Calculated properties

Q: What does DFT (PBEsol) give for Li$_{2}$AlInSe$_{4}$ (I$\bar{4}$)?
A: The formation energy is -0.95 eV per atom.

Task: estimate the PET-MAD-S 1.6 (machine-learned potential) result for PtRh2Ga (Cmmm).
Answer: volume 14.1 Å³ per atom